Relaxed structures from a DFT study of Br on C's site in B4C (Cm)

They can include metastable forms and reference structures, such as a clean host or a free molecule. Learned potentials proposed many of the starting structures, and made any amorphous part.

A periodic cell (B96BrC23, atomic moments summing to 0.7 μB), relaxed in r2SCAN with forces of up to 0.79 eV/Å left:
120
Lattice="-4.8622 0 8.8409 -8.7521 -5.594 -0.0004 8.7521 -5.594 0.0004" pbc="T T T"
B 8.722 -5.59 0
B 0.835 -9.753 0.522
B -3.583 -6.979 0.544
B 0.863 -7.042 0.518
B 5.236 -6.936 0.522
B 5.238 -4.253 0.528
B -3.539 -4.206 0.512
B 0.885 -4.159 0.505
B 0.826 -1.434 0.52
B -2.061 -7.518 1.328
B -6.42 -6.527 1.303
B 2.369 -6.498 1.323
B -6.407 -4.695 1.301
B 2.375 -4.729 1.316
B -2.002 -3.601 1.256
B -2.017 -1.857 1.348
B -0.589 -10.27 1.448
B -2.032 -9.293 1.362
B -5.083 -7.619 1.362
B 3.785 -7.441 1.395
B -0.562 -6.523 1.406
B -0.537 -4.649 1.382
B 3.777 -3.79 1.378
B -5.045 -3.644 1.365
B -0.591 -0.888 1.445
B 0.949 -9.771 2.274
B -3.802 -7.042 2.29
B 0.947 -7.025 2.273
B 5.298 -6.943 2.274
B 0.954 -4.169 2.269
B 5.292 -4.231 2.278
B -3.68 -4.132 2.251
B 0.936 -1.417 2.275
B -2.642 -8.369 2.794
B -6.875 -5.597 2.782
B 1.85 -5.6 2.783
B -2.596 -2.759 2.778
B -4.451 -8.479 2.881
B -8.707 -5.591 2.917
B 0.112 -5.597 2.946
Br -2.357 -5.399 2.926
B -4.402 -2.737 2.9
B -4.564 -5.699 3.004
C 1.068 -8.395 3.103
C 5.451 -5.589 3.107
C 1.073 -2.799 3.099
B -0.288 -8.394 3.556
B 4.115 -5.581 3.596
B -0.275 -2.795 3.562
C -5.779 -5.594 3.992
C -1.631 -8.369 4.073
C 2.774 -5.593 4.09
C -1.615 -2.802 4.082
B -6.808 -8.382 4.426
C -5.1 -8.42 4.389
B -11.172 -5.591 4.414
C -9.441 -5.587 4.396
B -6.799 -2.809 4.418
C -5.079 -2.78 4.391
C -0.529 -5.607 4.547
B -2.257 -5.591 4.704
B -1.557 -9.744 4.94
B 2.821 -6.959 4.947
B -5.874 -6.93 4.893
B -5.866 -4.262 4.887
B -1.546 -1.43 4.94
B -1.486 -7.072 5.025
B 2.809 -4.232 4.957
B -1.481 -4.103 5.05
B -2.999 -10.279 5.844
B -4.426 -9.297 5.765
B -7.353 -7.454 5.832
B -4.41 -7.503 5.756
B -8.792 -6.488 5.765
B 0.014 -6.514 5.845
B -8.794 -4.69 5.762
B 0.01 -4.677 5.848
B -7.346 -3.73 5.828
B -4.405 -3.694 5.762
B -4.415 -1.897 5.761
B -2.994 -0.906 5.845
B 1.406 -7.503 5.868
B -2.982 -6.526 5.906
B -2.977 -4.664 5.914
B 1.396 -3.681 5.883
B -1.486 -9.764 6.69
B -5.847 -6.958 6.672
B -1.456 -7.026 6.74
B 2.905 -6.973 6.693
B -5.844 -4.231 6.669
B -1.452 -4.167 6.75
B 2.898 -4.212 6.701
B -1.479 -1.42 6.688
B -4.983 -8.386 7.204
B -9.365 -5.59 7.212
B -4.977 -2.803 7.201
B -6.778 -8.372 7.325
B -11.168 -5.595 7.314
B -0.587 -5.595 7.261
B -6.771 -2.807 7.307
B -2.382 -5.603 7.362
C -1.368 -8.398 7.521
C -5.746 -5.593 7.516
C 3.011 -5.594 7.512
C -1.362 -2.789 7.517
B -2.705 -8.411 8.012
B -7.091 -5.607 8.009
B 1.679 -5.596 8.002
B -2.699 -2.769 8.012
C -4.047 -8.397 8.501
C -8.437 -5.599 8.524
C 0.353 -5.595 8.525
C -4.043 -2.791 8.499
C -7.528 -8.391 8.819
B -0.505 -8.367 8.823
C -11.913 -5.596 8.8
B -4.859 -5.595 8.824
C -3.127 -5.608 8.816
C -7.515 -2.773 8.791
B -0.51 -2.833 8.824

A periodic cell (B96BrC23, charge +1), relaxed in r2SCAN with forces of up to 0.11 eV/Å left:
120
Lattice="-4.8622 0 8.8409 -8.7521 -5.594 -0.0004 8.7521 -5.594 0.0004" pbc="T T T"
B 4.31 -8.384 0.006
B 8.714 -5.601 0.005
B 4.325 -2.815 0.006
B 0.827 -9.755 0.523
B -3.635 -6.965 0.522
B 0.875 -7.039 0.542
B 5.206 -6.96 0.53
B -3.653 -4.244 0.513
B 0.88 -4.16 0.541
B 5.206 -4.247 0.536
B 0.832 -1.446 0.521
B -2.051 -7.55 1.327
B -6.414 -6.514 1.303
B -6.417 -4.692 1.301
B -2.072 -3.638 1.327
B -0.613 -10.287 1.435
B -2.039 -9.329 1.351
B 2.387 -6.495 1.364
B 2.391 -4.703 1.364
B -2.034 -1.876 1.355
B -0.611 -0.913 1.436
B -5.007 -7.513 1.462
B 3.776 -7.475 1.455
B -0.507 -6.531 1.481
B -0.469 -4.677 1.501
B -5.014 -3.687 1.459
B 3.78 -3.721 1.457
B -1.972 -5.492 1.556
B 0.896 -9.75 2.265
B -3.5 -6.986 2.284
B 0.971 -7.018 2.318
B 5.284 -6.967 2.287
B -3.509 -4.21 2.289
B 0.981 -4.179 2.325
B 5.289 -4.228 2.287
B 0.899 -1.453 2.265
B -7.051 -5.602 2.635
B -2.582 -8.404 2.789
C -2.969 -5.595 2.817
B 1.874 -5.601 2.821
B -2.592 -2.787 2.794
B -4.38 -8.392 2.938
B -8.788 -5.6 2.909
B -4.387 -2.8 2.939
B 0.107 -5.603 2.993
C 1.064 -8.404 3.123
C 5.444 -5.599 3.097
C 1.062 -2.795 3.127
B -0.288 -8.405 3.598
B 4.114 -5.598 3.588
B -0.288 -2.79 3.607
Br -5.607 -5.594 3.936
C -1.63 -8.398 4.077
C 2.789 -5.598 4.125
C -1.633 -2.8 4.075
B -2.417 -5.597 4.311
C -5.082 -8.443 4.449
C -9.479 -5.598 4.403
C -0.677 -5.6 4.424
B 6.296 -5.6 4.423
C -5.083 -2.75 4.449
B 1.905 -8.363 4.456
B 1.908 -2.834 4.457
B -1.585 -9.756 4.95
B -1.568 -7.031 4.932
B -1.567 -4.167 4.936
B -1.583 -1.443 4.949
B 2.799 -6.943 4.985
B 2.802 -4.254 4.985
B -5.923 -7.136 5.09
B -5.922 -4.059 5.09
B -4.445 -9.315 5.813
B -4.422 -7.518 5.837
B -8.826 -6.499 5.78
B -3.024 -6.498 5.809
B -0.07 -6.499 5.788
B -8.825 -4.706 5.777
B -3.024 -4.696 5.808
B -0.069 -4.7 5.785
B -4.422 -3.681 5.839
B -4.446 -1.885 5.811
B -3.028 -10.29 5.858
B -7.414 -7.493 5.898
B 1.347 -7.473 5.883
B -7.416 -3.703 5.898
B 1.349 -3.722 5.886
B -3.029 -0.907 5.86
B -1.517 -9.771 6.693
B -1.518 -7.018 6.679
B 2.858 -6.968 6.73
B -1.517 -4.179 6.683
B 2.861 -4.228 6.73
B -1.518 -1.43 6.692
B -5.921 -6.948 6.81
B -5.922 -4.246 6.808
B -9.393 -5.601 7.212
B -0.643 -5.6 7.214
B -5.017 -8.397 7.257
B -11.191 -5.6 7.308
B -2.426 -5.599 7.302
B -5.019 -2.799 7.257
B -6.82 -8.403 7.356
B -6.823 -2.796 7.354
C -1.399 -8.388 7.509
C -1.392 -2.81 7.512
C 2.965 -5.598 7.551
C -5.868 -5.596 7.667
B -2.734 -8.398 7.992
B 1.621 -5.598 8.024
B -2.728 -2.8 7.993
C -4.061 -8.396 8.532
C -8.582 -5.602 8.523
C 0.28 -5.602 8.517
C -4.059 -2.803 8.529
B -7.099 -5.587 8.652
C -7.548 -8.405 8.823
C -11.924 -5.6 8.794
B -4.802 -5.601 8.818
C -3.123 -5.601 8.815
C -7.559 -2.796 8.817

A periodic cell (B96BrC23, charge +1), relaxed in r2SCAN with forces of up to 0.39 eV/Å left:
120
Lattice="-4.8622 0 8.8409 -8.7521 -5.594 -0.0004 8.7521 -5.594 0.0004" pbc="T T T"
B 0.837 -9.746 0.501
B 0.89 -7.043 0.489
B -3.515 -6.939 0.536
B 5.214 -6.947 0.521
B -3.514 -4.228 0.528
B 0.872 -4.163 0.517
B 5.218 -4.224 0.523
B 0.834 -1.44 0.505
B -2.025 -9.288 1.334
B -2 -7.493 1.336
B -6.41 -6.506 1.292
B 2.414 -6.501 1.297
B -6.409 -4.693 1.29
B 2.4 -4.688 1.327
B -2.003 -3.69 1.333
B -2.026 -1.888 1.33
B -0.612 -10.27 1.412
B -4.959 -7.452 1.442
B 3.797 -7.494 1.425
B -0.541 -6.524 1.401
B -0.556 -4.697 1.412
B -4.965 -3.718 1.442
B 3.794 -3.68 1.433
B -0.616 -0.904 1.413
B 0.892 -9.743 2.247
B 1.01 -7.052 2.209
B 0.879 -1.458 2.245
B 5.298 -6.961 2.267
B -3.426 -6.923 2.3
B -3.431 -4.228 2.275
B 0.953 -4.196 2.258
B 5.304 -4.205 2.27
B -7.081 -5.603 2.62
B 1.895 -5.613 2.734
B -2.57 -8.382 2.782
B -2.578 -2.777 2.773
B -4.361 -8.369 2.909
B 0.171 -5.684 2.852
B -8.802 -5.594 2.883
B -4.367 -2.802 2.912
C -3.082 -5.561 3.029
C 1.053 -8.393 3.09
C 5.44 -5.584 3.087
C 1.015 -2.816 3.096
B -0.299 -8.338 3.577
B 4.104 -5.592 3.566
B -0.33 -2.84 3.609
B -1.723 -5.479 3.784
Br -5.677 -5.563 3.918
C -1.64 -8.369 4.092
C 2.769 -5.602 4.079
C -1.678 -2.795 4.1
C -0.369 -5.843 4.331
C -5.085 -8.445 4.409
B 1.894 -8.342 4.429
C -9.487 -5.585 4.387
B 6.291 -5.586 4.417
B 1.884 -2.844 4.413
C -5.081 -2.738 4.433
B -3.036 -5.409 4.604
B -1.591 -9.737 4.942
B -1.613 -6.979 4.918
B 2.781 -4.259 4.942
B -1.588 -1.425 4.945
B -5.927 -7.146 5.026
B 2.795 -6.932 4.96
B -1.824 -4.141 4.976
B -5.928 -4.028 5.061
B -0.107 -4.712 5.725
B -4.461 -9.332 5.783
B -4.434 -7.557 5.815
B -8.827 -6.486 5.758
B -0.026 -6.501 5.768
B -8.831 -4.687 5.758
B -4.456 -1.857 5.807
B -3.025 -10.28 5.854
B -7.416 -7.493 5.855
B 1.358 -7.468 5.893
B -3.076 -6.503 5.927
B -7.422 -3.679 5.878
B 1.316 -3.716 5.851
B -4.482 -3.624 5.907
B -3.023 -0.892 5.865
B -3.179 -4.641 6.048
B -1.509 -9.753 6.691
B -5.891 -6.983 6.725
B -1.516 -7.001 6.669
B 2.847 -6.941 6.719
B -1.514 -4.166 6.663
B 2.835 -4.231 6.696
B -1.504 -1.415 6.692
B -5.917 -4.188 6.762
B -5.029 -8.419 7.229
B -9.382 -5.584 7.21
B -0.652 -5.596 7.198
B -6.827 -8.399 7.332
B -11.179 -5.587 7.315
B -5.049 -2.746 7.275
B -2.441 -5.58 7.353
B -6.827 -2.769 7.357
C -1.367 -8.374 7.508
C -5.755 -5.596 7.523
C 2.961 -5.58 7.536
C -1.371 -2.795 7.505
B -2.714 -8.392 7.963
B -7.094 -5.594 8.03
B 1.616 -5.581 8.006
B -2.721 -2.802 7.976
C -4.051 -8.406 8.477
C -8.439 -5.585 8.499
C 0.278 -5.583 8.501
C -4.054 -2.792 8.508
B -9.258 -8.376 8.84
C -7.533 -8.388 8.816
B -0.506 -8.394 8.839
C -11.922 -5.594 8.786
B -4.855 -5.6 8.831
C -3.109 -5.595 8.816
B 3.853 -5.59 8.83
C -7.538 -2.778 8.821

A periodic cell (B96BrC23, charge +3), relaxed in HSE06 with forces of up to 0.19 eV/Å left:
120
Lattice="-4.8622 0 8.8409 -8.7521 -5.594 -0.0004 8.7521 -5.594 0.0004" pbc="T T T"
B 4.333 -8.393 0.014
B 8.71 -5.6 0.005
B 4.336 -2.807 0.014
B 0.829 -9.757 0.517
B 0.865 -7.051 0.525
B -3.564 -6.965 0.525
B 5.213 -6.962 0.542
B -3.567 -4.235 0.526
B 5.215 -4.237 0.543
B 0.867 -4.148 0.524
B 0.829 -1.441 0.517
B -6.418 -6.506 1.297
B -6.418 -4.698 1.293
B -0.607 -10.281 1.438
B -2.027 -9.303 1.362
B -2.087 -7.519 1.351
B -0.548 -6.517 1.434
B 2.35 -6.508 1.362
B -0.544 -4.677 1.431
B 2.353 -4.694 1.36
B -2.091 -3.683 1.353
B -2.025 -1.9 1.359
B -0.609 -0.912 1.44
B -4.99 -7.476 1.452
B 3.773 -7.495 1.456
B -4.994 -3.717 1.453
B 3.774 -3.7 1.457
B -1.873 -5.588 2.01
B 0.9 -9.748 2.26
B -3.496 -6.972 2.313
B 0.93 -7.03 2.307
B 5.295 -6.973 2.294
B -3.499 -4.223 2.313
B 0.933 -4.167 2.307
B 5.295 -4.222 2.294
B 0.899 -1.449 2.26
B -7.047 -5.6 2.637
B -2.591 -8.397 2.815
B 1.824 -5.598 2.808
B -2.593 -2.798 2.816
B -4.388 -8.399 2.936
B -8.781 -5.597 2.91
B -4.388 -2.792 2.937
C -3.017 -5.595 2.968
B 0.049 -5.598 3.004
C 1.047 -8.4 3.116
C 5.437 -5.597 3.111
C 1.046 -2.797 3.115
B -0.297 -8.417 3.623
B 4.099 -5.597 3.603
B -0.297 -2.779 3.624
Br -5.622 -5.597 3.939
C -1.641 -8.387 4.099
C 2.75 -5.597 4.1
C -1.641 -2.809 4.098
C -5.087 -8.456 4.437
B 1.899 -8.349 4.444
C -9.478 -5.599 4.405
B -2.454 -5.599 4.436
B 6.304 -5.599 4.432
B 1.9 -2.848 4.441
C -5.087 -2.741 4.438
C -0.703 -5.6 4.465
B -1.582 -9.754 4.958
B -5.916 -7.15 5.044
B -1.578 -7.032 4.972
B 2.792 -6.935 4.976
B 2.791 -4.261 4.975
B -1.575 -4.165 4.973
B -5.916 -4.046 5.048
B -1.583 -1.443 4.957
B -4.448 -9.336 5.803
B -4.413 -7.55 5.813
B -8.827 -6.5 5.772
B -0.078 -6.499 5.809
B -8.825 -4.702 5.769
B -0.076 -4.703 5.804
B -4.414 -3.653 5.818
B -4.445 -1.866 5.8
B -3.015 -10.29 5.868
B -7.407 -7.499 5.878
B 1.345 -7.469 5.886
B -3.032 -6.505 5.862
B -3.03 -4.687 5.859
B -7.408 -3.692 5.882
B 1.343 -3.721 5.888
B -3.017 -0.901 5.87
B -1.505 -9.768 6.704
B -5.875 -6.993 6.738
B -1.517 -7.021 6.714
B 2.859 -6.957 6.723
B -5.877 -4.201 6.74
B -1.513 -4.175 6.715
B 2.856 -4.236 6.721
B -1.506 -1.428 6.703
B -5.011 -8.417 7.243
B -9.39 -5.597 7.217
B -0.644 -5.599 7.244
B -5.01 -2.777 7.245
B -11.182 -5.597 7.326
B -2.434 -5.598 7.335
B -6.811 -8.403 7.351
B -6.811 -2.789 7.353
C -1.38 -8.397 7.53
C -5.753 -5.597 7.527
C 2.97 -5.597 7.545
C -1.377 -2.799 7.529
B -7.127 -5.599 7.937
B -2.725 -8.409 7.99
B 1.625 -5.599 8.019
B -2.723 -2.786 7.989
C -4.065 -8.397 8.52
C -8.443 -5.599 8.51
C 0.291 -5.598 8.538
C -4.062 -2.8 8.519
C -7.55 -8.396 8.825
C -11.931 -5.6 8.796
B -4.852 -5.6 8.815
C -3.162 -5.599 8.824
C -7.551 -2.8 8.825

A periodic cell (B96BrC23, charge +2, net moment 1 μB), relaxed in HSE06 with forces of up to 0.27 eV/Å left:
120
Lattice="-4.8622 0 8.8409 -8.7521 -5.594 -0.0004 8.7521 -5.594 0.0004" pbc="T T T"
B 4.331 -8.395 0.016
B 8.713 -5.6 0.007
B 4.338 -2.809 0.016
B 0.832 -9.757 0.519
B -3.574 -6.972 0.534
B 0.859 -7.048 0.535
B 5.216 -6.964 0.543
B -3.578 -4.235 0.532
B 5.212 -4.245 0.545
B 0.868 -4.15 0.53
B 0.832 -1.441 0.517
B -2.066 -7.522 1.34
B -6.415 -6.51 1.297
B -6.414 -4.698 1.294
B -0.607 -10.282 1.438
B -2.034 -9.313 1.357
B -0.559 -6.531 1.408
B 2.367 -6.496 1.365
B -0.52 -4.661 1.426
B 2.375 -4.705 1.367
B -2.078 -3.682 1.351
B -2.025 -1.898 1.359
B -0.608 -0.913 1.439
B -4.99 -7.488 1.456
B 3.778 -7.486 1.455
B -4.993 -3.711 1.454
B 3.778 -3.711 1.458
B -1.857 -5.525 1.965
B 0.903 -9.747 2.262
B -3.492 -6.972 2.305
B 0.94 -7.016 2.297
B 5.295 -6.972 2.291
B -3.5 -4.224 2.312
B 0.959 -4.17 2.299
B 5.295 -4.224 2.291
B 0.902 -1.451 2.261
B -7.043 -5.601 2.637
B -2.581 -8.398 2.801
B 1.828 -5.601 2.805
B -2.586 -2.796 2.808
B -4.38 -8.394 2.935
B -8.778 -5.598 2.91
C -3.013 -5.597 2.946
B -4.382 -2.796 2.937
B 0.009 -5.59 2.973
C 1.054 -8.395 3.112
C 5.439 -5.599 3.108
C 1.056 -2.797 3.115
B -0.293 -8.402 3.605
B 4.091 -5.597 3.57
B -0.291 -2.792 3.611
Br -5.614 -5.592 3.933
C -1.634 -8.39 4.093
C 2.755 -5.599 4.101
C -1.634 -2.808 4.094
C -5.083 -8.454 4.439
B 1.901 -8.351 4.442
C -9.477 -5.6 4.406
B -2.456 -5.599 4.417
B 6.302 -5.6 4.429
B 1.904 -2.846 4.443
C -5.083 -2.742 4.439
C -0.702 -5.6 4.458
B -1.579 -9.755 4.954
B -1.576 -7.03 4.962
B 2.796 -6.936 4.974
B 2.796 -4.262 4.974
B -1.574 -4.169 4.966
B -1.579 -1.444 4.955
B -5.914 -7.147 5.051
B -5.914 -4.048 5.051
B -4.446 -9.334 5.804
B -4.413 -7.546 5.819
B -8.824 -6.501 5.775
B -0.076 -6.498 5.804
B -8.823 -4.704 5.771
B -0.074 -4.706 5.8
B -4.414 -3.656 5.822
B -4.444 -1.869 5.8
B -3.015 -10.291 5.864
B -7.404 -7.5 5.881
B 1.348 -7.47 5.884
B -3.029 -6.504 5.855
B -3.027 -4.691 5.853
B -7.406 -3.693 5.882
B 1.347 -3.723 5.887
B -3.017 -0.903 5.867
B -1.505 -9.769 6.701
B -5.879 -6.988 6.748
B -1.515 -7.021 6.706
B 2.86 -6.959 6.723
B -5.882 -4.206 6.746
B -1.512 -4.177 6.709
B 2.859 -4.236 6.722
B -1.506 -1.43 6.701
B -5.008 -8.416 7.246
B -9.389 -5.599 7.218
B -0.644 -5.601 7.239
B -5.008 -2.78 7.246
B -11.181 -5.598 7.321
B -2.431 -5.6 7.329
B -6.811 -8.405 7.354
B -6.81 -2.792 7.353
C -1.381 -8.397 7.527
C -5.765 -5.595 7.542
C 2.97 -5.598 7.547
C -1.376 -2.802 7.527
B -2.723 -8.4 7.996
B 1.626 -5.599 8.027
B -2.718 -2.794 7.995
B -7.111 -5.6 8.064
C -4.061 -8.399 8.524
C -8.47 -5.603 8.52
C 0.288 -5.604 8.534
C -4.058 -2.798 8.52
C -7.544 -8.401 8.83
C -11.928 -5.6 8.796
B -4.824 -5.596 8.803
C -3.153 -5.605 8.813
C -7.548 -2.808 8.827

A periodic cell (B96BrC23, charge +1), relaxed in HSE06 with forces of up to 0.22 eV/Å left:
120
Lattice="-4.8622 0 8.8409 -8.7521 -5.594 -0.0004 8.7521 -5.594 0.0004" pbc="T T T"
B 0.834 -9.749 0.507
B -3.514 -6.962 0.53
B 0.871 -7.025 0.52
B 5.215 -6.965 0.521
B -3.52 -4.247 0.536
B 5.218 -4.24 0.521
B 0.89 -4.148 0.49
B 0.837 -1.442 0.499
B -2.029 -9.303 1.332
B -2.005 -7.503 1.335
B -6.412 -6.502 1.288
B 2.394 -6.501 1.327
B -6.413 -4.692 1.29
B 2.413 -4.692 1.293
B -2.008 -3.699 1.336
B -2.028 -1.907 1.33
B -0.612 -10.281 1.413
B -4.962 -7.468 1.441
B 3.794 -7.505 1.43
B -0.557 -6.487 1.422
B -0.54 -4.659 1.402
B -4.963 -3.728 1.444
B 3.801 -3.693 1.427
B -0.612 -0.915 1.416
B 0.882 -9.734 2.248
B 1.013 -4.137 2.21
B 0.893 -1.448 2.244
B -3.429 -6.959 2.28
B 0.955 -6.992 2.261
B 5.304 -6.981 2.268
B -3.432 -4.26 2.298
B 5.3 -4.226 2.267
B -7.076 -5.593 2.622
B 1.896 -5.573 2.735
B -2.577 -8.411 2.775
B -2.572 -2.806 2.782
B -4.365 -8.386 2.915
B -8.798 -5.596 2.885
B 0.175 -5.503 2.852
B -4.361 -2.815 2.91
C -3.089 -5.617 3.031
C 1.019 -8.374 3.098
C 5.444 -5.604 3.087
C 1.058 -2.796 3.088
B -0.329 -8.348 3.61
B 4.106 -5.595 3.565
B -0.296 -2.858 3.576
B -1.727 -5.717 3.779
Br -5.673 -5.602 3.913
C -1.679 -8.395 4.103
C 2.769 -5.586 4.081
C -1.639 -2.819 4.09
C -0.377 -5.347 4.33
C -5.085 -8.45 4.437
B 1.888 -8.347 4.417
C -9.489 -5.605 4.389
B 6.293 -5.606 4.419
B 1.897 -2.848 4.428
C -5.086 -2.745 4.414
B -3.036 -5.786 4.599
B -1.588 -9.767 4.945
B 2.783 -6.931 4.944
B -1.613 -4.212 4.916
B -1.59 -1.453 4.942
B -1.829 -7.046 4.969
B 2.794 -4.256 4.961
B -5.922 -4.043 5.03
B -5.931 -7.153 5.051
B -0.114 -6.478 5.72
B -4.46 -9.334 5.809
B 1.318 -7.467 5.849
B -8.835 -6.504 5.758
B -8.828 -4.708 5.754
B -0.024 -4.69 5.759
B -4.434 -3.637 5.819
B -4.461 -1.862 5.781
B -3.021 -10.293 5.863
B -4.485 -7.568 5.898
B -7.419 -7.505 5.873
B -3.07 -4.688 5.925
B -7.415 -3.69 5.861
B 1.357 -3.715 5.896
B -3.024 -0.904 5.859
B -3.182 -6.546 6.051
B -1.504 -9.771 6.692
B -1.517 -7.02 6.658
B 2.838 -6.954 6.698
B -5.889 -4.202 6.728
B -1.512 -4.187 6.67
B 2.845 -4.242 6.719
B -1.508 -1.432 6.689
B -5.916 -6.997 6.756
B -9.381 -5.601 7.209
B -0.65 -5.594 7.197
B -5.027 -2.766 7.229
B -5.05 -8.437 7.272
B -11.177 -5.599 7.317
B -6.824 -2.785 7.335
B -6.826 -8.415 7.357
B -2.437 -5.609 7.356
C -1.373 -8.39 7.504
C -5.751 -5.592 7.523
C 2.964 -5.604 7.536
C -1.361 -2.812 7.506
B -2.727 -8.381 7.968
B -7.092 -5.594 8.03
B 1.616 -5.603 8.003
B -2.711 -2.795 7.96
C -4.06 -8.396 8.51
C -8.439 -5.602 8.5
C 0.277 -5.601 8.501
C -4.05 -2.783 8.478
C -7.538 -8.408 8.824
C -11.926 -5.594 8.788
B -4.856 -5.591 8.835
C -3.115 -5.595 8.818
B 3.853 -5.6 8.832
B -9.262 -2.813 8.84
C -7.54 -2.799 8.817
B -0.502 -2.798 8.84

A periodic cell (B96BrC23, net moment 1 μB), relaxed in HSE06 with forces of up to 0.15 eV/Å left:
120
Lattice="-4.8622 0 8.8409 -8.7521 -5.594 -0.0004 8.7521 -5.594 0.0004" pbc="T T T"
B -4.395 -8.375 0.009
B 4.358 -8.399 0.002
B 0.835 -9.75 0.509
B 0.907 -7.04 0.451
B 5.219 -6.956 0.519
B -3.506 -6.948 0.541
B -3.515 -4.234 0.536
B 0.866 -4.162 0.511
B 5.212 -4.233 0.52
B 0.835 -1.444 0.51
B -2.029 -9.308 1.336
B -1.995 -7.521 1.323
B -0.535 -6.554 1.332
B -6.413 -6.507 1.299
B 2.401 -6.494 1.297
B -6.42 -4.693 1.295
B 2.378 -4.686 1.328
B -2.012 -3.687 1.327
B -2.025 -1.892 1.331
B -0.609 -10.279 1.419
B 3.799 -7.494 1.428
B -0.578 -4.698 1.386
B -4.963 -3.726 1.448
B 3.789 -3.681 1.439
B -0.611 -0.908 1.418
B -4.951 -7.452 1.452
B 1.014 -7.08 2.164
B 0.876 -9.731 2.268
B 5.299 -6.966 2.267
B -3.394 -6.936 2.302
B -3.409 -4.239 2.29
B 0.935 -4.192 2.257
B 5.297 -4.214 2.27
B 0.877 -1.461 2.256
B -7.076 -5.599 2.624
B 1.837 -5.612 2.745
B -2.553 -8.406 2.795
B 0.077 -5.693 2.758
B -2.575 -2.777 2.781
B -4.351 -8.371 2.909
B -8.801 -5.587 2.893
B -4.362 -2.803 2.912
C -3.015 -5.578 3.031
C 1.004 -8.39 3.071
C 5.426 -5.593 3.097
C 1.002 -2.822 3.106
B 4.082 -5.595 3.562
B -0.307 -7.925 3.689
B -1.549 -5.511 3.706
B -0.34 -2.879 3.655
Br -5.648 -5.577 3.914
C -1.679 -8.436 4.117
C 2.74 -5.598 4.073
C -1.691 -2.761 4.106
C -0.39 -6.434 4.157
C -5.085 -8.445 4.413
B 1.865 -8.332 4.399
C -9.496 -5.586 4.395
B 6.281 -5.594 4.432
B 1.886 -2.844 4.417
C -5.086 -2.73 4.425
B -2.899 -5.483 4.583
B -1.601 -9.757 4.933
B -1.764 -7.044 4.912
B 2.775 -4.256 4.947
B -1.676 -4.164 4.941
B -5.922 -7.143 5.024
B 2.783 -6.935 4.955
B -5.934 -4.017 5.033
B -1.601 -1.42 4.953
B -0.013 -6.446 5.733
B -4.463 -9.333 5.781
B -4.438 -7.552 5.822
B -8.837 -6.485 5.759
B -8.838 -4.692 5.752
B -0.117 -4.617 5.82
B -4.46 -1.851 5.799
B -3.024 -10.286 5.865
B -7.411 -7.484 5.859
B 1.349 -7.467 5.908
B -3.088 -6.483 5.943
B -7.425 -3.676 5.863
B 1.324 -3.694 5.876
B -4.465 -3.614 5.858
B -3.027 -0.89 5.878
B -3.122 -4.611 5.971
B -1.506 -9.757 6.689
B -5.888 -6.984 6.722
B -1.506 -6.998 6.667
B 2.849 -6.947 6.713
B -5.904 -4.186 6.73
B 2.839 -4.23 6.699
B -1.524 -4.142 6.695
B -1.51 -1.409 6.699
B -5.026 -8.422 7.227
B -9.381 -5.585 7.212
B -0.653 -5.574 7.186
B -6.818 -8.394 7.34
B -11.18 -5.585 7.325
B -2.439 -5.563 7.342
B -6.817 -2.779 7.349
B -5.037 -2.756 7.253
C -1.354 -8.375 7.509
C -5.748 -5.587 7.495
C 2.966 -5.585 7.536
C -1.374 -2.768 7.532
B -2.706 -8.401 7.941
B -7.087 -5.588 8.012
B 1.616 -5.594 7.998
B -2.724 -2.803 7.978
C -4.042 -8.418 8.464
C -8.429 -5.59 8.501
C 0.277 -5.596 8.495
C -4.062 -2.795 8.503
C -7.54 -8.4 8.818
C -11.925 -5.598 8.795
B -4.856 -5.603 8.803
C -3.123 -5.581 8.801
B 3.855 -5.594 8.837
C -7.537 -2.784 8.823
